Simulation summary

| compound | symmetry | case | theory | remark | direct multiphonon capture cross-section at 300 K (electron capture at charge 0) [cm²] |
|---|---|---|---|---|---|
| 4H-SiC | P63mc, No. 186 | (H_i–O_i) defect complex, total spin moment of 1 μB in the 0 charge state and 0 μB in the -1 charge state, with a metastable structure in the -1 charge state | DD-r2SCAN + one-dimensional multiphonon theory with HSE06 coupling | one charge is never the lowest (negative U); such values missed their lab check badly, and real capture can be far faster | 3.9e-15 |